First-principles data

crystal & case & functional & remark & shortest bond from adsorbate O to surface Hf [Å] & largest change in C-O bond length on adsorption [Å] & largest change in C-C bond length on adsorption [Å] \\
\hline
acetone adsorbed on fluorinated monoclinic HfO2(-111), with 18.3 F per nm² & molecularly adsorbed at 0.76 per nm² & r2SCAN+rVV10 & the surface is metastable, as it has a lower form; a bond of the surface opens & 2.17 & 0.028 & -0.028 \\